Q: What does PBE+D3(BJ) give for a sheet of ZrTiTe4 (space group P2/m) (1 layer)?
A: The mean distance to the nearest neighbour is 2.799 Å, the height between the outermost atoms is 3.644 Å, the lattice constant a is 3.771 Å and the lattice constant b is 6.578 Å.